We ran r²SCAN+rVV10 on La$_{2}$NiGa$_{10}$ [I4/mmm] and found that its E$_{f}$ is -0.6 eV/atom. We ran DFT (r2SCAN) on monoclinic K$_{3}$YF$_{6}$ and found that its E$_{f}$ is -3.6 eV/atom. When TaV5C6 [C2/m] is calculated with DFT-PBEsol, the shear modulus G is 221 GPa and the tensile modulus is 542 GPa. We ran DFT (r2SCAN) on Tm$_{3}$AsS$_{2}$ [Immm] and found that its shear modulus G is 61 GPa and its tensile modulus is 152 GPa. We ran RPBE on Mo$_{3}$Si$_{4}$ (110) [I4/mmm] and found that its DFT-RPBE CO adsorption energy is -1.56 eV. We ran BEEF-vdW, on RPBE's structures on Lu$_{3}$Ag$_{4}$Sn$_{4}$ (121) [Immm] and found that its BEEF-vdW oxygen adsorption energy E$_{ads}$ is -1.74 eV, its OOH adsorption energy (BEEF-vdW) is 1.80 eV and its BEEF-vdW adsorption energy difference E$_{ads}$(O) − E$_{ads}$(OOH) is -3.54 eV. When a (0001) slab of TbCu3Te3 [R-3] is calculated with DFT (r2SCAN) (remark: 4f levels left out), the VBM depth below vacuum is 4.9 eV. When SrNdCuS3 [Pnma] is calculated with r²SCAN, without spin-orbit coupling, over all directions, the effective mass of electrons is 0.65 m₀. When AgMg$_{2}$AlSe$_{4}$ [I-42m] is calculated with DFT (r2SCAN), the bulk modulus is 54 GPa. When GdYO2 [P63/mmc] is calculated with BEEF-vdW, the atomic volume is 19 Å³ per atom. We ran hybrid DFT (HSE06) on Bi$_{2}$Mg$_{4}$O$_{9}$ [P-3c1] and found that its atomic volume is 11 Å³ per atom. When the (100) surface of rock-salt ScSe [Fm-3m] is calculated with DFT (r2SCAN), the work function is 3.1 eV.